With HSE06, we obtain for an interface-adjacent O interstitial in the SiO2/GaN(1-100) heterostructure (host a-SiO2, depth from interface 1: 0.5 Å, bonded neighbors: 2 Si at q = 0, 2 Si at q = -2) (remark: one site in one model; a metastable level; the defect moves or rebonds away from this site; not converged with the cell's size; this method missed its lab check; includes rebonding) a mass-weighted displacement ΔQ between the charge states (-1/-2) of 7.8 amu^½ Å.

With HSE06, we obtain for Mg on In's site next to a vacancy of In in bixbyite In2O3 (Ia-3) (on the In site with 6 O neighbours at a mean 2.18 Å and the In site with 6 O neighbours at a mean 2.19 Å, net spin 0 μB at charge -2 and 1 μB at charge -3, in a metastable form at charge -2) (remark: one charge is never the lowest (negative U); the pair isn't bound at some charges) a mass-weighted displacement ΔQ between the charge states (-2/-3) of 7.37 amu^½ Å and a largest displacement of an atom between the charge states (-2/-3) of 1.32 Å.

Calculations on the (O(C)–V(C)) defect complex in C (Fd-3m, no. 227) (spin magnetic moments of 2 and 3 μB in charge states 0 and -1, respectively) with DD-r2SCAN (remark: the spin is unsure) yield a mass-weighted displacement ΔQ between the charge states (0/-1) of 1.61 amu^½ Å and a largest displacement of an atom between the charge states (0/-1) of 0.30 Å.

Calculations on Mg(Al) in theta-Al2O3 (6-fold O-coordinated Al site, mean distance 1.93 Å, total magnetic moment 1 μB for q = 0 and 0 μB for q = -1) with DD-r2SCAN yield a mass-weighted displacement ΔQ between the charge states (0/-1) of 1.71 amu^½ Å and a largest displacement of an atom between the charge states (0/-1) of 0.19 Å.

With DD-r2SCAN, we obtain for the (N(O)–H(i)) defect complex in α-quartz SiO2 (spin magnetic moments of 1 and 0 μB in charge states +1 and 0, respectively) a mass-weighted displacement ΔQ between the charge states (+1/0) of 1.94 amu^½ Å and a largest displacement of an atom between the charge states (+1/0) of 0.17 Å.

With DD-r2SCAN, we obtain for Be on Ga's site next to a vacancy of Ga in zinc-blende GaAs (F-43m) (net spin 0 μB at charge 0 and 1 μB at charge -1, in a metastable form at charge -1) (remark: the same atoms are lower as another defect; the spin is unsure; may be a broken-symmetry spin state) a mass-weighted displacement ΔQ between the charge states (0/-1) of 3.92 amu^½ Å and a largest displacement of an atom between the charge states (0/-1) of 0.25 Å.

Calculations on the (N(O)–V(O)) defect complex in baddeleyite-type HfO2 (on O bonded to 4 Hf at 2.20 Å on average and O bonded to 4 Hf at 2.20 Å on average, magnetization 1 μB per cell at charge 0 and 0 μB per cell at charge -1, not the lowest-energy form at charge 0) with r2SCAN yield a mass-weighted displacement ΔQ between the charge states (0/-1) of 2.74 amu^½ Å and a largest displacement of an atom between the charge states (0/-1) of 0.09 Å.

Calculations on N on Si's site next to interstitial C in diamond cubic Si (Fd-3m) (net spin 0 μB at charge +1 and 1 μB at charge 0) with DD-r2SCAN yield a mass-weighted displacement ΔQ between the charge states (+1/0) of 1.75 amu^½ Å and a largest displacement of an atom between the charge states (+1/0) of 0.31 Å.